First-principles data

crystal  symmetry  case  theory  ionization potential (IP) [eV]
Ni2 O7 V2 (010)  P2₁/c  -  r²SCAN  7.5
Hg2BeTe3  Imm2  (010) surface  r²SCAN  5.0
As2 Mg1 Ni1 O7 (110)  P2₁/c  -  r2SCAN+U  7.3
O4 Ti1 V2 (201)  Cmmm  -  r2SCAN+rVV10  3.1
Mg1 Se3 Zn2 (100)  Cmc2₁  -  r²SCAN  6.4
Cu1 N1 O1 Si1 (110)  Pmc2₁  -  r²SCAN  4.5
hexagonal Bi₂Ge₂Te₅ (0001)  P3̄m1  -  r2SCAN+D4  5.2
Cs1 Li6 Nb1 O6 (101̄1)  R3̄m  -  r²SCAN  3.5
KSr2BiO5  Immm  (011) surface  r²SCAN  4.0
F3 Mo1 O1 (100)  Cmcm  -  r²SCAN  7.0
Sc2WO6  P42/mnm  (110) surface  r²SCAN  7.4
CaTiN2  P4/nmm  (001) surface  r2SCAN+rVV10  3.2